First-principles data

According to HSE06, a single nitrogen vacancy near the interface of fully strained Al0.25Ga0.75N on (0001)-oriented GaN (4.1 Å into the Al0.25Ga0.75N from interface 2, the N face, (000-1), of GaN against Al0.25Ga0.75N, at a site bonded to 1 Al + 3 Ga) (remark: one site in one model; this method missed its lab check) has an isotropic part of the 69Ga hyperfine tensor at the atom with the largest spin, charge state +2 of 83.7 MHz. According to PBE0-D3(BJ), the gas-phase reaction Ge(NHMe)4 → GeH(NHMe)3 + HN=CH2 has a magnitude of the imaginary frequency at the transition state of 626 1/cm, a C···H separation in the TS structure for the bond undergoing scission of 1.896 angstrom, a Ge···N separation in the TS structure for the bond undergoing scission of 2.111 angstrom and a TS Ge-H bond distance (bond being made) of 1.758 angstrom. According to RPBE//r2SCAN+rVV10, the etch step HBr(g) → Br (on 3 Ru) + H (on 3 Ru) (HBr breaking its H-Br bond) on adsorbate-free Ru(0001) (periodic surface cell, 1.01 nm² in area) (remark: not checked against measurements) has an energy of the product relative to the separated reactants of -1.85 eV. According to r²SCAN, orthorhombic Cu3Al [No. 59] (a < c < b) has a unit cell dimension a of 4.187 angstrom, a b-axis lattice constant of 5.139 angstrom and a lattice parameter c of 4.477 angstrom. According to transition-state theory on r2SCAN+rVV10, the reaction C2H5O* + H* → EtOH at a full inhibitor layer of ethanol (bound by EtOH + OH* → C2H5O* + H2O; 3.4 per nm²) on amorphous WO3 with 4.1 OH per nm² (a model of tungsten's native oxide) (1.46 nm² cell) (remark: this method missed its lab check on layers' densities and losses; may be too low, as electrons probably enter the slab's coarsely sampled conduction band; one patch of a glass that a learned potential made) has an Arrhenius parameter Ea for the forward rate constant at 250 °C of 0.18 eV, a log10 of the forward Arrhenius prefactor in s⁻¹ at 250 °C of 12.9, a common logarithm of the forward-reaction rate coefficient in s⁻¹ at 250 °C of 11.2, an Ea for desorption of the gaseous product (Arrhenius, 250 °C) of 1.83 eV, a base-10 logarithm of the Arrhenius A factor for release of the gaseous product from the surface, in s⁻¹, at 250 °C of 18.5 and a log10 of the desorption rate constant of the gaseous product in s⁻¹ at 250 °C of 0.9. At the ωB97M-V/C-PCM//B3LYP-D4 level, the oxidation of SiH2(OH)–SnH3 (SiGeSn model cluster) at the Si–Sn bond by CH3COOOH(aq) (stepwise oxidative pathway, 1 M etchant, 3 added explicit waters) (remark: this method missed its lab check; the change with temperature is unreliable) shows a log10 of the Eyring rate constant per bond (s⁻¹) at 80 °C and 1 M etchant of -1.4. According to harmonic transition-state theory on r2SCAN+rVV10//rev-vdW-DF2, Al(N(CH3)2)3* → Al(N(CH3)2)2* + N(CH3)2* on the Al/Ni-terminated NiAl(110) surface (remark: the same calculation in rev-vdW-DF2 missed its lab check on barriers) has a log10 k_fwd (s⁻¹) at 200 °C of 5.5, a log10 k_fwd (s⁻¹) at 300 °C of 6.8, a log10 k_fwd (s⁻¹) at 400 °C of 7.8, a log10 of the reverse rate coefficient in s⁻¹ per surface site at 300 °C, for unit coverages of the reacting species of 9.6 and a log10 of the reaction probability per incident gas molecule at 300 °C of 0.0. At the B3LYP-D4/C-PCM with no outer waters level, aqueous [RuF2(H2O)4]⁺ (octahedral, doublet) shows a length of the O–H bond to the most positive H atom of 0.973 angstrom, a ZPE of 278.3 kJ mol⁻¹ and a CN_Ru of 6.